{"formula": "H_i in a-In-Zn-O (In:Zn = 1:3)", "case": "averaged over sites", "xc": "HISS", "remark": "a learned potential made the glass; not checked against measurements", "lowest single-hop barrier for proton transfer to another O, charge +1 [eV]": 0.64}
{"formula": "two H trapped at one O vacancy in amorphous In–Zn–O with an In:Zn cation ratio of 5:1", "case": "averaged over sites", "xc": "r2SCAN meta-GGA", "remark": "a learned potential made the glass; not checked against measurements", "easiest single-hop barrier for hydrogen migration among the metal cations, charge state 0 [eV]": 0.71}
{"formula": "V_O + 2H defect complex in low-density amorphous InGaZnO₄ (4.75 g cm⁻³)", "case": "averaged over sites", "xc": "HISS", "remark": "a learned potential made the glass; not checked against measurements; a larger cell would probably lower r2SCAN's barrier at some sites", "lowest one-step barrier height ΔE‡ for converting a pair of M–H species to H₂ (q = 0) [eV]": 1.54, "metal-to-oxygen transfer barrier for one of two metal-bound H (lowest single hop, giving M–H and OH, charge state 0) [eV]": 1.64}
{"formula": "interstitial H in amorphous In-Ga-Zn-O with an In:Ga:Zn atomic ratio of 4:2:3", "case": "averaged across 5 hydroxyl sites whose O is coordinated to 1 In and 2 Zn", "xc": "HSE06 hybrid DFT", "remark": "a learned potential made the glass; not checked against measurements", "lowest single-hop barrier for proton transfer to another O, charge +1 [eV]": 0.61}
{"formula": "H_i in a-In-Zn-O (In:Zn = 1:1)", "case": "averaged over sites", "xc": "DD-PBE0", "remark": "a learned potential made the glass; not checked against measurements", "lowest single-hop barrier for proton transfer to another O, charge +1 [eV]": 0.71}
{"formula": "an interstitial H2 molecule in amorphous In-Ga-Zn oxide (In:Ga:Zn = 3:1:2)", "case": "mean over sites beside voids", "xc": "r2SCAN meta-GGA", "remark": "a learned potential made the glass; not checked against measurements", "lowest single-hop Ea (H₂ → metal–H + OH, q = 0) [eV]": 0.55, "lowest single-hop diffusion barrier for H₂ (q = 0) [eV]": 0.97}
{"formula": "interstitial H in amorphous In-Ga-Zn-O with an In:Ga:Zn atomic ratio of 5:1:3", "case": "mean over 5 sites with 3 In around the hydroxyl's O", "xc": "HSE06 hybrid DFT", "remark": "a learned potential made the glass; not checked against measurements", "lowest single-hop barrier for proton transfer to another O, charge +1 [eV]": 0.48}
{"formula": "an O vacancy holding two H in amorphous In-Ga oxide (In:Ga = 3:1)", "case": "mean over sites", "xc": "r2SCAN meta-GGA", "remark": "a learned potential made the glass; not checked against measurements; in r2SCAN it would probably ionise first at some sites", "easiest single-hop barrier for hydrogen migration among the metal cations, charge state 0 [eV]": 0.78}
{"formula": "molecular H₂ interstitial defect in amorphous GaZnO (Ga/Zn = 1/2)", "case": "averaged over sites bordering voids", "xc": "r2SCAN meta-GGA", "remark": "a learned potential made the glass; not checked against measurements", "lowest single-hop Ea (H₂ → metal–H + OH, q = 0) [eV]": 0.46, "lowest single-hop diffusion barrier for H₂ (q = 0) [eV]": 0.86}
{"formula": "V_O in amorphous In-Zn-O (In:Zn = 1:5 at. ratio)", "case": "averaged over sites", "xc": "HSE06 (relaxed in HSE06)", "remark": "a learned potential made the glass; not checked against measurements", "lowest single-hop barrier, charge +2, vacancy moving [eV]": 0.64}
{"formula": "O vacancy occupied by a single H atom in amorphous In-Sn-Zn-O (In:Sn:Zn = 3:1:2)", "case": "averaged over sites", "xc": "HSE06 hybrid DFT", "remark": "a learned potential made the glass; not checked against measurements; in r2SCAN it would probably ionise first at some sites", "smallest single-jump barrier for metal-bonded H to form a hydroxyl group, charge state +1 [eV]": 1.15, "easiest single-hop barrier for hydrogen migration among the metal cations, charge state +1 [eV]": 1.47}
{"formula": "interstitial H in amorphous In-Ga-Zn-O with an In:Ga:Zn atomic ratio of 1:3:2", "case": "site with 2 Zn neighbours, averaged over 4 sites", "xc": "HSE06 hybrid DFT", "remark": "a learned potential made the glass; not checked against measurements; in r2SCAN it would probably ionise first at some sites", "easiest single-hop barrier for hydrogen migration among the metal cations, charge state -1 [eV]": 0.72}